r²SCAN run on (001)-oriented Sr2Pd3Sb2As surface in #71 finished: surface energy σ = 0.80 J m⁻²
r²SCAN run on (21-30)-oriented hexagonal PtPb surface finished: surface energy σ = 0.77 J m⁻²
r²SCAN run on Fe4Si in I4/m, (231) surface finished: surface energy σ = 2.24 J m⁻²
r²SCAN run on (10-11)-oriented Co3Ru4 surface in #166 finished: surface energy σ = 2.50 J m⁻²
r²SCAN run on rock-salt ZrN in Fm-3m, (100) surface finished: surface energy σ = 1.58 J m⁻²
r2SCAN+rVV10 run on (01-1)-oriented LiZr5Te10 surface in #2 finished: surface energy σ = 0.23 J m⁻²
r2SCAN+rVV10 run on Ba2GeSb2 in P21/c, (101) surface finished: surface energy σ = 0.58 J m⁻²
r²SCAN run on (110)-oriented Ca2Au3As surface in #69 finished: surface energy σ = 0.66 J m⁻²
r²SCAN run on (120)-oriented La9In4 surface in #87 finished: surface energy σ = 0.87 J m⁻²
r²SCAN run on Sc3MgAg4 in P4/mmm, (110) surface finished: surface energy σ = 1.15 J m⁻²
r²SCAN run on (1-10)-oriented Na7Sr8Mn8SnH48 surface in #8 (remark: may be polar) finished: surface energy σ = 0.38 J m⁻²
r2SCAN+rVV10 run on (010)-oriented Pb7ZrSn8Te16 surface in #12 finished: surface energy σ = 0.45 J m⁻²
r²SCAN run on YCoNi in Imma, (110) surface finished: surface energy σ = 1.57 J m⁻²
r²SCAN run on AgAu5Al in P4/mmm, (100) surface finished: surface energy σ = 1.00 J m⁻²
GGA-PBEsol run on Zr4N in Cmce, (221) surface finished: surface energy σ = 1.92 J m⁻²
r²SCAN run on (01-12)-oriented Sr6Ga5N surface in #167 finished: surface energy σ = 0.74 J m⁻²
r²SCAN run on Lu2RhAl4Si2 in I4/mmm, (100) surface finished: surface energy σ = 1.41 J m⁻²
r²SCAN run on (0001)-oriented RbYTe2 surface in #194 finished: surface energy σ = 0.40 J m⁻²
r2SCAN+rVV10 run on (100)-oriented SrAg2SiS4 surface in #121 finished: surface energy σ = 0.47 J m⁻²
r²SCAN run on Mg2VN3 in Cmc21, (100) surface finished: surface energy σ = 1.38 J m⁻²
r²SCAN run on (11-22)-oriented Ta2Mn3Ir surface in #194 finished: surface energy σ = 2.55 J m⁻²
r²SCAN run on Sr3CaO4 in Pm-3m, (310) surface finished: surface energy σ = 0.87 J m⁻²
r²SCAN run on (10-10)-oriented WC-type tantalum monocarbide surface finished: surface energy σ = 1.44 J m⁻² [experiment: TaC (phase not stated): mean surface energy 1.29 J/m² (1373 K)]
r²SCAN run on (100)-oriented ScNiGe surface in #62, no spin finished: surface energy σ = 1.78 J m⁻²